Computed values

PtSnSe4 (P-3m1)
functional: r²SCAN+rVV10
remark: doubtful: it relaxed to a cell whose proportions differ from the given one's by over 8%
V/N: 23.9 Å³ per atom

Mg$_{6}$Se$_{5}$Te (No. 156)
functional: SevenNet-0 (machine-learned potential)
V/N: 28.1 Å³ per atom